Compound & Symmetry & System & experiment & Method & Calculated band gap [eV] \\
\hline
Ga$_{4}$Al$_{2}$P$_{3}$As$_{3}$ & P$\bar{4}$m2 & - & - & evGW@r2SCAN & 2.0 \\
Cs$_{2}$RbCdF$_{6}$ & C2/m & - & - & HISS & 0.0 \\
Mg$_{9}$InGa$_{2}$ & P4/mmm & - & - & HSE06 & 0.0 \\
CdHg2Zn2S5 & Imm2 & - & - & mBEEF & 1.0 \\
LiZrIrGe & F$\bar{4}$3m & - & - & HSE06 & 2.3 \\
delta-Pd$_{2}$Al$_{3}$ & P$\bar{3}$m1 & +2% (11$\bar{2}$0) biaxial strain, out-of-plane dimension fixed & - & LDA (VWN) & 0.0 \\
SiGe & I212121 & - & Si0.5Ge0.5 (alloy, amorphous): optical gap 1.43 eV (film, hydrogenated a-Si,Ge:H, about 50 at.% Ge, magnetron sputtered, Tauc plot) & PBEsol & 0.3 \\
K3Zn2F7 & I4/mmm & - & - & r2SCAN & 4.9 \\
Sr$_{3}$SSe$_{2}$ & P$\bar{3}$m1 & +1% [1$\bar{1}$00] uniaxial strain, lateral dimensions fixed & - & HISS & 3.5 \\
3R-copper(I) aluminate & - & ε$_{biax}$ = +0.5% in the (10$\bar{1}$0) plane & - & PBEsol+DMFT & 3.9 \\
ordered TiPtSn$_{0.75}$Si$_{0.25}$ & Amm2 & - & - & DD-RSH-CAM & 1.0 \\
ordered CuAlSe$_{0.5}$S$_{1.5}$ & C2 & - & - & HSE06 & 2.9 \\